DFT results

DFT-r2SCAN predicts that ZrMnGa5 (P4/mmm) has a Mn quadrupolar coupling constant CQ (absolute value) of 15.5 MHz and a highest pure quadrupole resonance frequency of manganese of 4.65 MHz.
DFT-r2SCAN gives AlCuNbZn (Pmmm) a Drude plasma energy ħΩ_p of 4.44 eV, a root-mean-square Fermi velocity of 5.26 ×10⁵ m/s, a product of electrical resistivity ρ and carrier mean free path λ of 14.3 ×10⁻¹⁶ Ω m², a smallest intraband plasma frequency of 3.93 eV, a maximum plasma frequency of 4.75 eV and a resistivity–mean free path product along the best axis of 11.6 ×10⁻¹⁶ Ω m².
DFT-r2SCAN predicts that InLaSnY (Amm2) has a magnetic moment of 0.1 Bohr magnetons per atom.
DFT-r2SCAN gives IrLa6PtRh2 (R3) a minimum La–Ir interatomic distance of 2.88 angstrom, a minimum La–Rh interatomic distance of 2.90 angstrom and a minimum La–Pt interatomic distance of 2.96 angstrom.